First-principles data

At the DFT-PBEsol level, ScNbMoC3 (P3m1) shows a density of 6.82 g/cm^3 and an electronic DOS g(E_F) of 0.32 per eV per atom. According to DFT-r2SCAN, NaLuF4 (P4/nbm) has a density of 5.97 g/cm^3, an energy above the lowest-energy combination of other phases of 17 meV atom⁻¹ and a cohesive energy of 5.42 eV per atom.